Computed values

Al8Fe4Ca (I4/mmm, #139) by r²SCAN+DMFT at 600 K with a fixed double counting -> resistivity's change with a tenth of the assumed scattering rate 33 %, paramagnet's electronic thermal conductivity at 600 K by DMFT 16.8 W/(m K)
Co21B6Sb2 (Fm-3m, #225) by r²SCAN+DMFT at 600 K with a fixed double counting -> resistivity's change with a tenth of the assumed scattering rate 34 %, paramagnet's electronic thermal conductivity at 600 K by DMFT 14.7 W/(m K)
Pd5Fe4 (I4/mmm, #139), j: 0.6, double counting: fixed, bands: r2scan, kelvin: 600 by r²SCAN+DMFT at 600 K with J = 0.6 eV and a fixed double counting -> resistivity's change with a tenth of the assumed scattering rate 5 %, paramagnet's power factor at 600 K by DMFT 0.3 μW/(cm K²), paramagnet's electronic thermal conductivity at 600 K by DMFT 16.3 W/(m K)
Fe2HoSi2 (I4/mmm, #139) by r²SCAN+DMFT at 600 K with a fixed double counting -> resistivity's change with a tenth of the assumed scattering rate 28 %, paramagnet's electronic thermal conductivity at 600 K by DMFT 13.3 W/(m K)
Ag4Fe5 (I4/mmm, #139) by r²SCAN+DMFT at 600 K with a fixed double counting -> resistivity's change with a tenth of the assumed scattering rate 3 %, paramagnet's power factor at 600 K by DMFT 0.0 μW/(cm K²), paramagnet's electronic thermal conductivity at 600 K by DMFT 11.1 W/(m K)
ScHf3Co8 (R3m) by r²SCAN+DMFT at 600 K with a fixed double counting -> resistivity's change with a tenth of the assumed scattering rate 78 %
diiron silicide (P-3m1, #164) by r²SCAN+DMFT at 600 K with a fixed double counting -> resistivity's change with a tenth of the assumed scattering rate 11 %, paramagnet's power factor at 600 K by DMFT 3.0 μW/(cm K²), paramagnet's electronic thermal conductivity at 600 K by DMFT 6.8 W/(m K)
FeMn4Ge (Cmmm, #65) by r²SCAN+DMFT at 600 K with a fixed double counting -> resistivity's change with a tenth of the assumed scattering rate 1 %, paramagnet's power factor at 600 K by DMFT 0.4 μW/(cm K²), electrons' thermal conductivity at 600 K by DMFT 9.53 W/(m K)
RuBi2O6 (P4_2/mnm, #136) by r²SCAN+DMFT at 600 K -> resistivity's change with a tenth of the assumed scattering rate 38 %, paramagnet's electronic thermal conductivity at 600 K by DMFT 6.1 W/(m K), paramagnet's power factor at 600 K by DMFT 0.2 μW/(cm K²)
Co9Si4B2 (I-42m, #121) by r²SCAN+DMFT at 600 K with a fixed double counting -> resistivity's change with a tenth of the assumed scattering rate 64 %
Fe3B2 (P4/mbm, #127) by r²SCAN+DMFT at 600 K with a fixed double counting -> resistivity's change with a tenth of the assumed scattering rate 11 %, paramagnet's power factor at 600 K by DMFT 0.0 μW/(cm K²), paramagnet's electronic thermal conductivity at 600 K by DMFT 14.1 W/(m K)
Cr5S8 (C2/m, #12) by r²SCAN+DMFT at 600 K with a fixed double counting -> resistivity's change with a tenth of the assumed scattering rate 9 %, paramagnet's power factor at 600 K by DMFT 7.6 μW/(cm K²), paramagnet's electronic thermal conductivity at 600 K by DMFT 1.8 W/(m K)
BiCu3Mn4O12 (Im-3), double counting: fixed, bands: pbesol, kelvin: 600 by PBEsol+DMFT at 600 K with a fixed double counting -> resistivity's change with a tenth of the assumed scattering rate 11 %, paramagnet's power factor at 600 K by DMFT 3.1 μW/(cm K²), paramagnet's electronic thermal conductivity at 600 K by DMFT 2.3 W/(m K)
GaFe15Ge4 (R-3m, #166), double counting: fixed, bands: r2scan, kelvin: 600 by r²SCAN+DMFT at 600 K with a fixed double counting -> resistivity's change with a tenth of the assumed scattering rate 4 %, paramagnet's power factor at 600 K by DMFT 1.1 μW/(cm K²), paramagnet's electronic thermal conductivity at 600 K by DMFT 8.5 W/(m K)
Ni2CuO4 (Fd-3m, #227), double counting: fixed, bands: r2scan, kelvin: 300 by r²SCAN+DMFT at 300 K with a fixed double counting -> resistivity's change with a tenth of the assumed scattering rate 37 %, paramagnet's electronic thermal conductivity at 300 K by DMFT 5.9 W/(m K)
Mn3ReAs4 (Pm, #6) by r²SCAN+DMFT at 600 K with a fixed double counting -> resistivity's change with a tenth of the assumed scattering rate 2 %, paramagnet's power factor at 600 K by DMFT 0.4 μW/(cm K²), electrons' thermal conductivity at 600 K by DMFT 6.93 W/(m K)
antiperovskite manganese nickel nitride by r²SCAN+DMFT at 600 K with a fixed double counting -> resistivity's change with a tenth of the assumed scattering rate 1 %, paramagnet's power factor at 600 K by DMFT 0.0 μW/(cm K²), paramagnet's electronic thermal conductivity at 600 K by DMFT 8.0 W/(m K)
Ga3Co2Mn (P4/mmm, #123), j: 0.5, double counting: fixed, bands: r2scan, kelvin: 600 by r²SCAN+DMFT at 600 K with J = 0.5 eV and a fixed double counting -> resistivity's change with a tenth of the assumed scattering rate 26 %, paramagnet's power factor at 600 K by DMFT 0.1 μW/(cm K²), paramagnet's electronic thermal conductivity at 600 K by DMFT 13.6 W/(m K)
Mn3Co3Ga2 (P-4m2), double counting: fixed, bands: r2scan, kelvin: 600 by r²SCAN+DMFT at 600 K with a fixed double counting -> resistivity's change with a tenth of the assumed scattering rate 1 %, paramagnet's power factor at 600 K by DMFT 1.3 μW/(cm K²), paramagnet's electronic thermal conductivity at 600 K by DMFT 6.5 W/(m K)
Heusler Co2TiAl (Fm-3m) by r²SCAN+DMFT at 600 K with a fixed double counting -> resistivity's change with a tenth of the assumed scattering rate 54 %
Pt2MnSi (Cmcm) by r²SCAN+DMFT at 600 K with a fixed double counting -> resistivity's change with a tenth of the assumed scattering rate 12 %, paramagnet's power factor at 600 K by DMFT 0.9 μW/(cm K²), electrons' thermal conductivity at 600 K by DMFT 10.2 W/(m K)
Os13Mn3 (Amm2, #38) by r²SCAN+DMFT at 600 K with a fixed double counting -> resistivity's change with a tenth of the assumed scattering rate 53 %
SnMn3H (Pm-3m, #221), j: 0.3, double counting: fixed, bands: r2scan, kelvin: 600 by r²SCAN+DMFT at 600 K with J = 0.3 eV and a fixed double counting -> resistivity's change with a tenth of the assumed scattering rate 24 %, paramagnet's electronic thermal conductivity at 600 K by DMFT 14.3 W/(m K)
Cu2Sb-type manganese aluminum germanide (P4/nmm, #129), j: 0.6, double counting: fixed, bands: r2scan, kelvin: 600 by r²SCAN+DMFT at 600 K with J = 0.6 eV and a fixed double counting -> resistivity's change with a tenth of the assumed scattering rate 4 %, paramagnet's power factor at 600 K by DMFT 0.6 μW/(cm K²), paramagnet's electronic thermal conductivity at 600 K by DMFT 5.2 W/(m K)